Simulation summary

| crystal | case | theory | remark | result |
|---|---|---|---|---|
| OH-terminated α-cristobalite SiO2(101) bearing 4.9 single Si–OH groups per square nanometer | S atom (in Br2HHfS; bonded to H and Hf; accepting an H bond from O) of the adsorbed product of the step O-HfBr3* + H2S → O-HfBr2(SH)* + HBr (earlier: HfBr4 binds at O-H and loses Br as HBr), coverage 0.61 per nm² | HSE06 ΔSCF on r2SCAN+rVV10 geometries | not checked against measurements; the product may have lower forms | core-level S 2p3/2 binding-energy shift (relative to S bonded to 2 H in gaseous H2S) -2.25 eV |
| (0001) face of ruthenium with 25% of its hcp hollows filled by oxygen in a 2×2 superstructure | S atom (bonded to H and C, and to Ru of the surface; donating an H bond to O) of intact adsorbed MeSH, coverage 0.99 per nm² | PBEsol ΔSCF on r2SCAN+rVV10 geometries | not checked against measurements | core-level S 2p3/2 binding-energy shift (relative to S bonded to H and C in gaseous MeSH, after adding the adsorbate-free surface's work function) -0.79 eV |
| bare NiSi(010), in the setting Pnma, whose b is the shortest axis | S atom (bonded to C, and to Si and Ni of the surface) of intact adsorbed COS, coverage 0.89 per nm² | PBEsol ΔSCF on r2SCAN+rVV10 geometries | not checked against measurements; the thin slab distorts; the surface is metastable, as it has a lower form | core-level S 2p3/2 binding-energy shift (relative to S bonded to C in gaseous COS, after adding the adsorbate-free surface's work function) -3.55 eV |